Formula, Space group, System, Functional, Remark, Result
Ti2CrCN2, Immm, "(001) surface, 13.3 Å film", HISS, -, magnetization M 0.46 Bohr magnetons per atom
monoclinic Cs2BaI4, #12, "neutral Ba vacancy, 28-atom supercell", TASK, -, calculated largest energy gap near the Fermi level 3.709 eV; calculated energy of the lowest unoccupied state relative to the highest occupied state 1.359 eV
trigonal Ir7Rh2, #162, -, PET-MAD-S 1.6 (machine-learned potential), -, formation energy -0.01 eV/atom
Na3Ca3InP4, P63mc, "neutral P vacancy (4-fold site), 44-atom cell", HSE06, "doubtful: the moment doesn't fit the electron count, so bands are partly filled on this k-mesh", calculated largest energy gap near the Fermi level 1.697 eV; calculated energy of the lowest unoccupied state relative to the highest occupied state 0.000 eV; net spin magnetisation per cell 0.502 μB; maximum local spin moment 0.012 μB
tetragonal NiRhAl4, #123, -, MACE-MPA-0 (machine-learned potential), -, average volume per atom 16.1 Å³/atom
tetragonal NbRh, #123, -, LDA, -, N(E) within ~0.2 eV of E_F 0.827 states/eV per atom; ⟨v_F⟩ 6.085 10⁵ m/s
monoclinic Y3BiMo4N12, #5, -, PBEsol, -, average volume per atom 14.6 Å³/atom
orthorhombic Cu2HgSnS2Te2, #42, "Cd at the Hg position, substitution level 1/4", r2SCAN+SOC, -, N(E) within ~0.4 eV of E_F 0.134 states/eV per atom